DFT results

β-gallium oxide, nearest-neighbor Li_i–Zn_Ga pair, charge +2, spin 1, on the Ga site with 4 O at a mean 1.84 Å, about Cs symmetry, nucleus: Ga with 4 O at 1.83 to 1.86 Å, 3.25 Å from the atom with the most spin
functional: PBEsol on HSE06 geometries
e²qQ/h for ⁶⁹Ga: -17.9 MHz
site spin magnetisation (Voronoi-cell integration): -0.003 electrons

wurtzite gallium nitride [P6_3mc, hexagonal], nearest-neighbor Si_Ga–Li_Ga pair, charge +1, spin 1, about C1 symmetry, nucleus: Ga with 4 N at 1.92 to 1.95 Å, 1.95 Å from the atom with the most spin
functional: HSE06
e²qQ/h for ⁶⁹Ga: 13.7 MHz
EFG asymmetry parameter η: 0.54
site spin magnetisation (Voronoi-cell integration): -0.006 electrons
PAW-sphere s spin population of the atom: -0.006 electrons
p-orbital spin population in the atom's PAW sphere: -0.010 electrons
d-orbital spin population in the atom's PAW sphere: 0.009 electrons